With DFT (r2SCAN), we obtain for an In atom (bonded to 5 O; 3.67 Å from the defect) at interstitial H (charge -1; as a hydroxyl; nearest metals Zn at 2.5 Å, In at 2.9 Å, Ga at 3.3 Å, Ga at 3.4 Å and Zn at 3.6 Å) in low-density a-InGaZnO₄ (ρ = 4.75 g/cm³) (remark: such values missed their lab check, which had only other elements; a learned potential made the glass; it may ionize in a larger cell; metals trap two of the electrons, and in HSE06 such forms are almost never as stable as charge +1) a ¹¹⁵In quadrupolar coupling constant C_Q of 310 MHz and an EFG asymmetry parameter η of 0.66.